Simulation summary

According to HSE06, ScPtCoIn in F-43m has a single-crystal elastic constant C44 of 88.50 GPa, a maximum local spin moment of 1.818 μB, a νH of 0.291, a longitudinal wave velocity of the polycrystalline aggregate of 4.557 km/s, an isotropic aggregate VS of 2.476 km/s and a Debye temperature (elastic) of 320.6 K. According to SevenNet-l3i5 (machine-learned potential), Zr3BN in R-3 has a single-crystal elastic constant C44 of 66.55 GPa, a νH of 0.354, a longitudinal wave velocity of the polycrystalline aggregate of 6.236 km/s, an isotropic aggregate VS of 2.965 km/s and a Debye temperature (elastic) of 393.4 K. At the PBEsol level, Pb3CdTe4 in P4/mmm shows a single-crystal elastic constant C44 of 13.09 GPa, a νH of 0.278, a longitudinal wave velocity of the polycrystalline aggregate of 3.103 km/s, an isotropic aggregate VS of 1.721 km/s and a Debye temperature (elastic) of 179.9 K. At the PET-MAD-S 1.6 (machine-learned potential) level, Pt5Pd3 in R-3m shows a single-crystal elastic constant C44 of 28.33 GPa, a νH of 0.409, a longitudinal wave velocity of the polycrystalline aggregate of 3.773 km/s, an isotropic aggregate VS of 1.482 km/s and a Debye temperature (elastic) of 201.8 K. According to PET-MAD-S 1.6 (machine-learned potential), Zr2LiAu in P4/mmm (remark: doubtful: it relaxed to a cell whose proportions differ from the given one's by over 8%) has a single-crystal elastic constant C44 of 54.98 GPa, a νH of 0.377, a longitudinal wave velocity of the polycrystalline aggregate of 4.183 km/s, an isotropic aggregate VS of 1.857 km/s and a Debye temperature (elastic) of 234.1 K. At the PET-OMat-S (machine-learned potential) level, Rh2AgGe in P4/mmm shows a single-crystal elastic constant C44 of 80.35 GPa, a νH of 0.379, a longitudinal wave velocity of the polycrystalline aggregate of 4.663 km/s, an isotropic aggregate VS of 2.060 km/s and a Debye temperature (elastic) of 280.6 K. According to PET-OMat-S (machine-learned potential), La2Mn2O3S2 in I4/mmm (remark: not the ground state) has a single-crystal elastic constant C44 of 29.64 GPa, a νH of 0.281, a longitudinal wave velocity of the polycrystalline aggregate of 5.019 km/s, an isotropic aggregate VS of 2.770 km/s and a Debye temperature (elastic) of 354.1 K. At the MACE-MPA-0 (machine-learned potential) level, AlAgCu2 in P4mm shows a single-crystal elastic constant C44 of 66.34 GPa and a νH of 0.396. According to PET-OMat-S (machine-learned potential), Sc2Cu2C in R-3m has a single-crystal elastic constant C44 of 39.59 GPa, a νH of 0.324, a longitudinal wave velocity of the polycrystalline aggregate of 5.301 km/s, an isotropic aggregate VS of 2.705 km/s and a Debye temperature (elastic) of 361.1 K. According to SevenNet-l3i5 (machine-learned potential), SrMgZnSi2 in I-4m2 has a single-crystal elastic constant C44 of 22.24 GPa, a νH of 0.318, a longitudinal wave velocity of the polycrystalline aggregate of 4.622 km/s, an isotropic aggregate VS of 2.389 km/s and a Debye temperature (elastic) of 289.9 K. At the MACE-MPA-0 (machine-learned potential) level, La2LuScO6 in P-6m2 shows a single-crystal elastic constant C44 of 21.47 GPa, a νH of 0.354, a longitudinal wave velocity of the polycrystalline aggregate of 5.363 km/s, an isotropic aggregate VS of 2.550 km/s and a Debye temperature (elastic) of 317.7 K. At the PET-MAD-S 1.6 (machine-learned potential) level, YAlWS6 in P312 shows a single-crystal elastic constant C44 of 25.33 GPa, a νH of 0.359, a longitudinal wave velocity of the polycrystalline aggregate of 5.135 km/s, an isotropic aggregate VS of 2.407 km/s and a Debye temperature (elastic) of 290.1 K. According to PET-OMat-S+D3(BJ) (machine-learned potential), InAl6P7 in R3m has a single-crystal elastic constant C44 of 38.35 GPa, a νH of 0.279, a calculated Vickers hardness (empirical relation) of 6.566 GPa, a longitudinal wave velocity of the polycrystalline aggregate of 7.119 km/s, an isotropic aggregate VS of 3.944 km/s and a Debye temperature (elastic) of 474.6 K. According to SevenNet-l3i5 (machine-learned potential), Mg2SnGeSe6 in R3 has a single-crystal elastic constant C44 of 11.06 GPa, a νH of 0.374, a longitudinal wave velocity of the polycrystalline aggregate of 3.865 km/s, an isotropic aggregate VS of 1.734 km/s and a Debye temperature (elastic) of 200.8 K. According to PET-OMAD-S (machine-learned potential), Mg2SnGeP4 in I-4 has a single-crystal elastic constant C44 of 37.04 GPa, a νH of 0.313, a longitudinal wave velocity of the polycrystalline aggregate of 5.506 km/s, an isotropic aggregate VS of 2.874 km/s and a Debye temperature (elastic) of 334.9 K. At the PET-OMAD-S (machine-learned potential) level, TiAgAl5 in P4/mmm (remark: doubtful: it relaxed to a cell whose proportions differ from the given one's by over 8%) shows a single-crystal elastic constant C44 of 48.74 GPa, a νH of 0.345, a longitudinal wave velocity of the polycrystalline aggregate of 5.844 km/s, an isotropic aggregate VS of 2.845 km/s and a Debye temperature (elastic) of 371.7 K. At the MACE-MPA-0 (machine-learned potential) level, TiMo3N4 in P-3m1 shows a single-crystal elastic constant C44 of 160.4 GPa, a νH of 0.301, a longitudinal wave velocity of the polycrystalline aggregate of 8.819 km/s, an isotropic aggregate VS of 4.703 km/s and a Debye temperature (elastic) of 727.4 K. According to PET-OMAD-S (machine-learned potential), CuInGa4Se8 in P-42m has a single-crystal elastic constant C44 of 28.10 GPa, a νH of 0.262, a longitudinal wave velocity of the polycrystalline aggregate of 3.609 km/s, an isotropic aggregate VS of 2.048 km/s and a Debye temperature (elastic) of 235.3 K. According to PET-OMAD-S (machine-learned potential), Ga3In2S2 in R-3m has a single-crystal elastic constant C44 of 18.22 GPa and a νH of 0.416. At the PET-MAD-S 1.6 (machine-learned potential) level, InScAl6N8 in P3m1 shows a single-crystal elastic constant C44 of 59.25 GPa, a νH of 0.294, a longitudinal wave velocity of the polycrystalline aggregate of 8.585 km/s, an isotropic aggregate VS of 4.635 km/s and a Debye temperature (elastic) of 682.2 K. According to PET-MAD-S 1.6 (machine-learned potential), InAl4PSb4 in I-4 has a single-crystal elastic constant C44 of 38.06 GPa, a νH of 0.271, a calculated Vickers hardness (empirical relation) of 4.409 GPa, a longitudinal wave velocity of the polycrystalline aggregate of 4.622 km/s, an isotropic aggregate VS of 2.591 km/s and a Debye temperature (elastic) of 281.8 K. According to PET-OMAD-S (machine-learned potential), Na2BaSrP2 in P-4m2 has a single-crystal elastic constant C44 of 5.88 GPa, a νH of 0.359, a longitudinal wave velocity of the polycrystalline aggregate of 3.789 km/s, an isotropic aggregate VS of 1.779 km/s and a Debye temperature (elastic) of 191.6 K. According to PET-OMAD-S (machine-learned potential), KGeSb in P63mc has a single-crystal elastic constant C44 of 15.87 GPa, a νH of 0.257, a longitudinal wave velocity of the polycrystalline aggregate of 3.393 km/s, an isotropic aggregate VS of 1.939 km/s and a Debye temperature (elastic) of 203.6 K. According to MACE-MPA-0 (machine-learned potential), Na2ScO6Cl in R-3 has a single-crystal elastic constant C44 of 62.95 GPa, a νH of 0.281, a longitudinal wave velocity of the polycrystalline aggregate of 7.472 km/s, an isotropic aggregate VS of 4.127 km/s and a Debye temperature (elastic) of 614.5 K.